{"formula": "V_O–2F complex near the interface of SiO2 on the polar GaN faces", "case": "SiO2/GaN interface #2 (N-polar, (000-1)), 1.4 Å on the amorphous SiO2 side", "xc": "DFT (r2SCAN)", "remark": "one site in one model; includes a wider rearrangement of the stack; not checked against measurements", "binding energy (positive if bound) relative to 2 separate atoms of interstitial F 4.2 Å into the amorphous SiO2 (Fermi level at the VBM of GaN) [eV]": 2.71, "binding energy (positive if bound) relative to 2 separate atoms of interstitial F 4.2 Å into the amorphous SiO2 (Fermi level at mid-gap of GaN) [eV]": 2.71}